Calculated properties

crystal & space group & case & method & remark & result \\
\hline
LaAg3Al2 & P6/mmm & r2SCAN structure & r2SCAN + Boltzmann transport with a constant relaxation time & this method missed its lab check on Hall coefficients for a constant mean free path & ordinary weak-field Hall coefficient at 295 K (negative if electron-like) (field along a) 0.063 ×10⁻¹⁰ m³/C; ordinary weak-field Hall coefficient at 295 K (negative if electron-like) (field along c) 5.21 ×10⁻¹⁰ m³/C; ordinary weak-field Hall coefficient at 295 K (negative if electron-like) (averaged over directions) 1.78 ×10⁻¹⁰ m³/C \\
La$_3$Pd$_4$Ge$_4$ & Immm, no. 71 & r2SCAN-relaxed structure, a < b < c & r2SCAN + SOC + Boltzmann transport with a constant mean free path & the same calculation in r2SCAN missed its lab check; so anisotropic that a polycrystal's value can lie far from the mean & ordinary weak-field Hall coefficient at 295 K (negative if electron-like) (field along a) 3.95 ×10⁻¹⁰ m³/C; ordinary weak-field Hall coefficient at 295 K (negative if electron-like) (field along b) 2.79 ×10⁻¹⁰ m³/C; ordinary weak-field Hall coefficient at 295 K (negative if electron-like) (field along c) -0.533 ×10⁻¹⁰ m³/C; ordinary weak-field Hall coefficient at 295 K (negative if electron-like) (averaged over directions) 2.07 ×10⁻¹⁰ m³/C \\